BaRh6B4 [P6/mmm] was studied in r2SCAN, from the optical spectrum, where its Drude plasma frequency equals 4.37 eV. Within r2SCAN, from the optical spectrum, YCoGa3Ge [I4mm] is found to have a Drude plasma frequency of 3.44 eV. Within r2SCAN, from the optical spectrum, Ti5Os [Cmmm] is found to have a Drude plasma frequency of 3.51 eV. cubic ZnNi4Zr [F-43m] was studied in r2SCAN, from the optical spectrum, where its Drude plasma frequency equals 2.99 eV.